With HSE06+D3(BJ), we obtain for a Ga-on-Zn substitution in Cu₂ZnSnO₄ (Pmm2) (1 of 4 replaced) (remark: doubtful: it includes the strain energy of another functional's geometry) a substitution energy E_sub of 0.20 eV.
Calculations on a Li-on-Pd substitution in MgPd₂Ag (P4/mmm) (1 of 16 replaced) with DFT (LDA) (remark: doubtful: it includes the strain energy of another functional's geometry) yield a substitution energy E_sub of -0.16 eV.
Calculations on an In-on-Zn substitution in Ta₄ZnC₂P (P-6m2) (1 of 4 replaced) with WC (remark: doubtful: it includes the strain energy of another functional's geometry) yield a substitution energy E_sub of -0.15 eV.
With MACE-MPA-0 (machine-learned potential), we obtain for Pd substituting for Be in orthorhombic BeSiN2 (Pna21) (1 in 8) a substitution energy E_sub of 6.10 eV.
With SevenNet-0+D3(BJ) (machine-learned potential), we obtain for a Hf-on-La substitution (19-fold site) in La₂Ti₂SiO₉ (C2/m) (1 of 4 replaced) a substitution energy E_sub of 1.55 eV.
With DFT-r2SCAN, we obtain for an As-on-vanadium substitution in A15 V₃Au (1 of 24 replaced) a substitution energy E_sub of 0.14 eV.
Calculations on a Na-on-Cu substitution in 3R-LaCuO₂ (1 of 8 replaced) with SevenNet-l3i5 (machine-learned potential) yield a substitution energy E_sub of -0.96 eV.
With r²SCAN+D3(BJ), we obtain for an Al-on-Nb substitution in lithium orthoniobate (Li₃NbO₄) (I-43m) (1 of 4 replaced) a substitution energy E_sub of 4.98 eV.
Calculations on a Pd-on-Mn substitution in Cu3Au-type MnNi₃ (1 of 8 replaced) with PET-OMat-S (machine-learned potential) yield a substitution energy E_sub of 0.80 eV.
Calculations on Bi substituting for Cu in CuAu-ordered CuInS2 (P-4m2) (1 in 8) with DFT-HSE06 (remark: doubtful: it includes the strain energy of another functional's geometry) yield a substitution energy E_sub of 2.78 eV.
Calculations on a Pb-on-Mn substitution in L10 MnPd (P4/mmm) (1 of 16 replaced) with DFT-PBEsol yield a substitution energy E_sub of 0.25 eV.
Calculations on an Au-on-Pt substitution in LaPt₂PdSi₂ (C2/m) (1 of 8 replaced) with PET-MAD-S 1.6 (machine-learned potential) yield a substitution energy E_sub of 1.16 eV.
With MACE-MPA-0 (machine-learned potential), we obtain for a Fe-on-Pd substitution (site 1 of 2) in YPd₄Au₃ (Pmma) (1 of 16 replaced) a substitution energy E_sub of 1.14 eV.
Calculations on an In-on-Ga substitution (next to 2 As and 2 Se) in AgGa₃As₂Se₂ (P-4m2) (1 of 12 replaced) with BLYP (remark: doubtful: it includes the strain energy of another functional's geometry) yield a substitution energy E_sub of 0.11 eV.
Calculations on a Ga-on-Sn substitution (6-fold site) in SrRuSn₃ (I4mm) (1 of 15 replaced) with DFT-HSE06 yield a substitution energy E_sub of -0.10 eV.
Calculations on a P-on-Se substitution in TiPt₂S₅Se (P3m1) (1 of 4 replaced) with DFT (LDA) (remark: doubtful: it includes the strain energy of another functional's geometry) yield a substitution energy E_sub of 1.27 eV.
Calculations on P substituting for As in La4GeAs2 (I-42d) (1 in 8) with DFT-HSE06 (remark: doubtful: it includes the strain energy of another functional's geometry) yield a substitution energy E_sub of 0.07 eV.
With DFT-r2SCAN, we obtain for a Hf-on-Zr substitution in Mg₂ZrIr₃ (P2/m) (1 of 8 replaced) a substitution energy E_sub of -0.27 eV.
Calculations on a Sb-on-Mg substitution (site 2 of 3) in ordered Mg₀.₆₂₅Zn₀.₃₇₅O (P2/m) (1 of 10 replaced) with DFT-r2SCAN (remark: doubtful: a missing or small moment may come from starting with too little spin, or none) yield a substitution energy E_sub of 8.61 eV.
With MACE-MPA-0+D3(BJ) (machine-learned potential), we obtain for a Ru-on-Fe substitution in Zr₂FePtSb₂ (I-42d) (1 of 4 replaced) a substitution energy E_sub of -0.51 eV.
Calculations on C substituting for N in Y2InN (R-3m) (1 in 7) with OFR2 (remark: doubtful: it includes the strain energy of another functional's geometry) yield a substitution energy E_sub of 2.46 eV.
With DFT-r2SCAN, we obtain for a N-on-O substitution (1-fold site) in a sheet of copper sulfate (CuSO₄) (1 of 16 replaced) (remark: not the ground state) a substitution energy E_sub of 4.02 eV.
With SevenNet-l3i5 (machine-learned potential), we obtain for Pd substituting for Ni (site 1 of 3) in Fe4PtNi3 (P4/mmm) (1 in 12) a substitution energy E_sub of -0.16 eV.
Calculations on a Ga-on-Au substitution in Sr₂CoAuN (P4/mmm) (1 of 6 replaced) with DFT-PBEsol yield a substitution energy E_sub of 0.98 eV.